crystal, system, method, remark, result
AlN(0001) surface with hydrogen adatoms, "reaction CH3(g) + H* → CH4(g) (abstraction by a radical) at a surface Al atom, H-covered to 0.75 monolayer, 1.00 nm² periodic surface cell", HSE06-D3(BJ)//r2SCAN+rVV10, r2SCAN+rVV10 missed its lab check on barriers, "energy barrier measured from the adsorbed state 0.44 eV; energy of the transition state above the separated reactants -0.65 eV; reverse barrier from the adsorbed products 0.99 eV; overall activation energy, largest rise from any state to a later one, with desorption included 0.63 eV"
α-quartz SiO2(10-10) with 7.6 vicinal silanols per nm², "reaction O-H* + SiMe3(NMe2) → O-SiMe3* + HNMe2 (first ligand exchange), A = 1.31 nm² per surface cell", r2SCAN+rVV10, this method missed its lab check on barriers; a barrierless path may exist; a higher saddle may lie on the way; a lower path may exist; the saddle covers only a later part of the step, forward barrier from the beginning of the reaction path 0.93 eV; energy of the transition state above the separated reactants -0.11 eV
"Si(100)-(2×1), with one H on each dimer atom", "etch step (*Si)2(*SiH)SiF + HF(g) + H2O(g) → (*Si)2SiF2 + *SiH2 + H2O(g) (HF breaking the Si-Si dimer bond, with H2O as the proton's relay; biaxially strained by +2%), 1.23 nm² cell", r2SCAN+rVV10, this method missed its lab check on barriers; a higher saddle may lie on the way; the saddle covers only part of the step, activation energy Ea with respect to the adsorbed reactant state 0.95 eV; ΔETS vs. isolated reactants 0.10 eV; reverse barrier from the adsorbed products 2.00 eV
β-Si3N4(0001) surface with 6.0 NH2/nm² and 6.0 NH/nm², "reaction N-GaMe2* + NH3 → N-GaMe(NH2)* + CH4 (co-reactant's ligand exchange; following N-H* + GaMe3 → N-GaMe2* + CH4; the grafted Ga is bonded to one N and one NH2 of the surface), A = 1.50 nm² per surface cell", ωB97M-V//r2SCAN+rVV10, r2SCAN+rVV10 missed its lab check on barriers, "energy barrier measured from the adsorbed state 1.74 eV; energy of the transition state above the separated reactants 1.31 eV; Ea,rev (from an intermediate) 2.07 eV"
"(001)-(2×1) surface of Si0.5Ge0.5 strained to silicon (−2.0%), hydrogen-terminated away from the reaction site", "reaction Si2H6(g) → SiH3* + SiH3* (dissociative adsorption; SiH3 goes to the Si atom and SiH3 to the Ge atom) at the two atoms of one dimer (bare Si and bare Ge), A = 2.36 nm² per surface cell", RPBE//r2SCAN+rVV10, r2SCAN+rVV10 missed its lab check on barriers; one random arrangement of the alloy, "energy barrier measured from the adsorbed state 0.59 eV; energy of the transition state above the separated reactants 0.86 eV; barrier for the reverse reaction 2.30 eV; Ea,overall (largest energy increase from any state to a later one) 0.86 eV"
"α-phase Al2O3(0001) surface after hydroxylation, with an areal density of bridging OH of 15.3 nm⁻²", "reaction O-H* + O-AlMeCl* → (O)2AlCl* + CH4 (later ligand exchange; following O-H* + AlMe2Cl → O-AlMeCl* + CH4; the grafted Al is bonded to one O and two OH of the surface), A = 1.37 nm² per surface cell", HSE06-D3(BJ)//r2SCAN+rVV10, r2SCAN+rVV10 missed its lab check on barriers, ΔE‡ 0.60 eV; reverse barrier from the adsorbed products 2.07 eV
germanium (100) surface in the 2×1 reconstruction with one fluorine atom at each end of every dimer, "etch step (*Ge)2(*GeF)GeF + HF(g) → (*Ge)2GeF2 + *GeHF (HF breaking the Ge-Ge dimer bond), simulation cell of 1.28 nm²", HSE06-D3(BJ)//r2SCAN+rVV10 with a ωB97M-V cluster correction, r2SCAN+rVV10 missed its lab check on barriers, activation energy Ea with respect to the adsorbed reactant state 1.34 eV; ΔETS vs. isolated reactants 0.93 eV; reverse activation barrier 1.86 eV